Calculated properties

compound; case; method; remark; result
the aqueous cleavage of the Ge-H bond of Ge(GeH3)(SiH3)2-H (a cluster model of SiGe) by HF; 3 further explicit waters, etchant at 1 mol/L, direct path with no adduct; LC-ωPBE-D3(BJ)/SMD//B3LYP-D4; this method missed its lab check; "Gibbs energy of the reactant complex relative to the separated reactants (25 °C) 28.9 kJ/mol; Gibbs energy of the transition state relative to the separated reactants (Ge-F forms, Ge-H breaks and H transfer, 25 °C) 151.8 kJ/mol; Gibbs energy of the product complex relative to the separated reactants (25 °C) 27.7 kJ/mol"
the aqueous oxidation of the Si-H bond of SiH3-H by ClO⁻; 3 further explicit waters, etchant at 1 mol/L, multistep oxidation; LC-ωPBE-D3(BJ)/SMD//B3LYP-D4; this method missed its lab check; "Gibbs energy of the reactant complex relative to the separated reactants (25 °C) 39.2 kJ/mol; Gibbs energy of the intermediate relative to the separated reactants (adduct, 25 °C) 56.8 kJ/mol; Gibbs energy of the second transition state relative to the separated reactants (H-O forms, Si-H breaks and O-Cl breaks, 25 °C) 119.0 kJ/mol; Gibbs energy of the product complex relative to the separated reactants (25 °C) -374.8 kJ/mol"
wet-etch step in which aqueous F⁻ breaks the Sc-N bond of the ScN cluster model Sc(OH)₂(H₂O)-NHSc(OH)₂(H₂O); 3 added explicit waters, c(etchant) = 1 mol/L, via initial addition of the new group to the metal; ωB97M-V/SMD//B3LYP-D4; "this method missed its lab check; includes the metal's uptake of water; the metal may hold too few waters; forms with a further bridge, which can be much lower, were left out"; "Gibbs energy of the reactant complex relative to the separated reactants (25 °C) -50.6 kJ/mol; Gibbs energy of the first transition state relative to the separated reactants (Sc-F forms, 25 °C) -23.5 kJ/mol; Gibbs energy of the product complex relative to the separated reactants (25 °C) -139.8 kJ/mol"
aqueous cleavage of the Si-Ge bond of SiH2-Ge on an edge of a ten-atom cage cut from silicon and capped with H, as on a (100) face, with Si elsewhere (a cluster model of SiGe) by F⁻; 3 additional explicit H₂O, etchant at 1 mol L⁻¹, associative reaction path; r²SCAN-D4/SMD//B3LYP-D4; this method missed its lab check; "Gibbs energy of the reactant complex relative to the separated reactants (25 °C) 29.8 kJ/mol; Gibbs energy of the first transition state relative to the separated reactants (Si-F forms, 25 °C) 51.2 kJ/mol; Gibbs energy of the first intermediate relative to the separated reactants (adduct, 25 °C) 38.1 kJ/mol; Gibbs energy of the second intermediate relative to the separated reactants (with the bond broken and a new group on the center, 25 °C) 46.8 kJ/mol; Gibbs energy of the third transition state relative to the separated reactants (Si-O forms and H transfer, 25 °C) 77.6 kJ/mol; Gibbs energy of the product complex relative to the separated reactants (25 °C) 4.5 kJ/mol"